compound & symmetry & functional & result \\
\hline
trigonal Cu2SrBaGe2 & P-3m1 & r²SCAN & Ba 5d partial density of states at the Fermi level per eV per Ba atom 0.42; Sr 4d partial density of states at the Fermi level per eV per Sr atom 0.53; Cu 3d partial density of states at the Fermi level per eV per Cu atom 0.28; Ge 4s partial density of states at the Fermi level per eV per Ge atom 0.027; Ge 4p partial density of states at the Fermi level per eV per Ge atom 1.53 \\
tetragonal Al2Pd5Ca3 & P4/mbm & r²SCAN & Ca 3d partial density of states at the Fermi level per eV per Ca atom 0.33; Pd 4d partial density of states at the Fermi level per eV per Pd atom 0.23; Al 3p partial density of states at the Fermi level per eV per Al atom 0.61 \\
tetragonal CuPt4Sr2As3 & P-4m2 & r²SCAN & Sr 4d partial density of states at the Fermi level per eV per Sr atom 0.30; Pt 5d partial density of states at the Fermi level per eV per Pt atom 0.40; Cu 3d partial density of states at the Fermi level per eV per Cu atom 0.13; As 4s partial density of states at the Fermi level per eV per As atom 0.047; As 4p partial density of states at the Fermi level per eV per As atom 0.41 \\
orthorhombic Cr3K2As3 & Amm2 & r²SCAN & Cr 3d partial density of states at the Fermi level per eV per Cr atom 0.33; As 4s partial density of states at the Fermi level per eV per As atom 0.007; As 4p partial density of states at the Fermi level per eV per As atom 0.18 \\